Simulation summary

* SiH2CH3(a) → SiHCH3(a) + H(a) on the Si-terminated (110) face of Mo5Si3: r²SCAN+rVV10//rev-vdW-DF2 (remark: not checked against measurements) energy of reaction with all species adsorbed separately -0.13 eV
* sinoite (disilicon dinitride oxide), Si-site Fe (Fe(Si)), charge -2, spin 2, about C1 symmetry, nucleus: N with 2 Si at 1.64 Å and 1 Fe at 1.98 Å, 1.98 Å from the atom with the most spin, mean of 2 alike: DD-PBE0 on HSE06 geometries ¹⁴N isotropic hyperfine coupling constant 2.54 MHz, b(¹⁴N) in A∥ = a + 2b 0.54 MHz, ¹⁴N NQCC 1.26 MHz, Voronoi atomic spin population ρ 0.057 electrons
* amorphous Ga2O3, O atom (bonded to 3 Ga; 3.99 Å from the defect) at interstitial H (charge +1; as a hydroxyl; nearest metals Ga at 2.2 Å, Ga at 2.3 Å, Ga at 2.6 Å, Ga at 2.9 Å and Ga at 2.9 Å): r²SCAN (remark: not checked against measurements; a learned potential made the glass; includes a lasting rearrangement of the glass; without the cell's charged background, about 0.2 eV higher per unit of positive charge; with the core hole its sign may differ) O 1s BE shift (initial state only) vs. mean O BE of the defect-free film 0.16 eV, initial-state chemical shift of the O 1s XPS binding energy from the same atom's defect-free value 0.06 eV
* amorphous InGaZnO4, O atom (bonded to 1 In, 2 Ga and 1 Zn; 3.46 Å from the defect) at interstitial H (charge -1; as a hydroxyl; nearest metals Zn at 2.4 Å, Zn at 2.5 Å, Ga at 2.5 Å, Ga at 2.5 Å and In at 2.8 Å): r²SCAN (remark: not checked against measurements; a learned potential made the glass; metals trap two of the electrons, and in HSE06 such forms are almost never as stable as charge +1; without the cell's charged background, about 0.2 eV higher per unit of positive charge; with the core hole its sign may differ) O 1s BE shift (initial state only) vs. mean O BE of the defect-free film 0.31 eV, initial-state chemical shift of the O 1s XPS binding energy from the same atom's defect-free value 0.00 eV
* wurtzite AlN containing 8.33 at.% gadolinium relative to total cations, (0001) film, -2% biaxial strain, one Al44Gd4N48 SQS: GGA-PBEsol (remark: not checked against measurements) a 3.113 angstrom, lattice parameter c 5.112 angstrom
* reaction IrCp(CO)2* → Ir(cyclo[CCHCHCHCH])(CO)2* + H* on Ir(211): harmonic transition-state theory on r²SCAN+rVV10//rev-vdW-DF2 (remark: the same calculation in rev-vdW-DF2 missed its lab check on barriers; it probably has a faster way to split) log10 of the reverse rate constant in s⁻¹ at 300 °C, per site at unit coverages -0.5, log10 of the reaction probability per gas-surface collision at 300 °C 0.0
* zinc blende GaN with Mg on 4.17% of the cation sites and Hf on 4.17% of the cation sites, stress-free, one quasi-random Ga44Mg2Hf2N48 cell: GGA-PBEsol (remark: not checked against measurements) relative energy (wurtzite phase = 0) 25.0 meV per formula unit
* amorphous Ta2O5 with 4.7 OH per 100 Å² of surface, tricarbonyl(trimethylenemethane)ruthenium adsorbed on a full inhibitor layer of trimethoxy(propyl)silane (bound by Si(nPr)(OMe)3 + H* → SiC5H13O2* + CH4O; 1.6 per nm²), less one molecule per cell,, surface cell area 1.27 nm², p = 10 Pa: transition-state theory on HSE06-D3(BJ)//r²SCAN+rVV10 (remark: not checked against measurements; one patch of a glass that a learned potential made; the slab has a lower form; with estimated vibrations) lg θ_eq for molecular adsorption at 250 °C, with no reactions considered -6.9
* platinum dialuminide (PtAl2) (space group Fm-3m), Cl in an interstitial position (Cl(i)), alternative low-energy site, Cl kicks out a host Al atom and occupies its site, coordinated by 4 Pt and 4 Al, 0.41 Å from the nearest ideal Al position, with host Al displaced off-lattice: r²SCAN (remark: rough, from a coarse k-mesh) trace of the relaxation volume tensor 14.0 Å³
* Bi on Se's site in free-standing monolayer SnSe (puckered): r²SCAN+rVV10 with spin–orbit coupling (remark: an unsure charge correction; such values missed their lab check) (2+/+) double donor level above the valence band -0.22 eV, (2+/+) double donor level below the conduction band 1.52 eV, Fermi-level position of the +2/+1 charge-state transition, with the vacuum level as zero -4.86 eV
* amorphous In2O3, O atom (bonded to 3 In; 3.36 Å from the defect) at an O vacancy holding one H (charge +1; as H on metal; the missing O was bonded to 3 In; nearest metals In at 2.2 Å, In at 2.2 Å, In at 2.3 Å, In at 3.8 Å and In at 3.8 Å): LAK on r²SCAN geometries (remark: such values missed their lab check; a learned potential made the glass) ¹⁷O C_Q 4.69 MHz
* the reaction CH3C(CH)OH* → CH2C(CH)OH* + H* on Pt(111): r²SCAN+rVV10//rev-vdW-DF2 (remark: not checked against measurements) energy of reaction with all species adsorbed separately -0.13 eV
* SiOCN (amorphous, 11 at% H, model formula Si40O40N18C10H14), reaction Si-C + HF → Si-F + H-C of one molecule with one Si-C bond, local environment of one typical 1.86 Å bond: 2 O, 1 N and 1 C around the attacked Si, 2 H and 2 Si around the departing C, with angles of 109°, 110° and 112° to the bond at the latter: r²SCAN on r²SCAN+rVV10 geometries (remark: barely checked against measurements; the glass is a bond-switching model; probably about 0.2 eV too low, to judge by coupled cluster on molecules) relative TS energy ΔE_TS (w.r.t. the gas-phase reactant and guest-free glass) 1.47 eV, activation energy relative to the molecule's lowest-energy state next to the bond 1.54 eV
* amorphous In-Ga-Zn-O (In:Ga:Zn = 2:1:1), H atom (neighbours Ga at 1.78 Å (which has 4 O), In at 2.03 Å (5 O); nearest O at 2.40 and 2.59 Å) at interstitial H (charge -1; as H on metal; nearest metals Ga at 1.8 Å, In at 2.0 Å, Zn at 2.5 Å, In at 3.1 Å and Ga at 3.2 Å): r²SCAN (remark: such values missed their lab check, which had only other elements; a learned potential made the glass; usually not the lowest form at this charge) NQCC C_Q for ²H 0.031 MHz, electric field gradient asymmetry parameter 0.72
* the reaction MoF6* → MoF5* + F* on Si-terminated hexagonal MoSi2(10-11): r²SCAN+rVV10//rev-vdW-DF2 (remark: this method puts whole depositions too far uphill; the surface itself rearranges) energy of reaction with all species adsorbed separately -0.95 eV
* gas-phase dissociative ionization e⁻ + Hf(MeCp)(NMe2)2 → Hf(MeCp)(NMe2)⁺ (rearranged) + NMe2 + 2 e⁻: PBE0-D3(BJ)//ωB97X-D3(BJ) (remark: not checked against measurements) 0 K thermochemical threshold energy 9.15 eV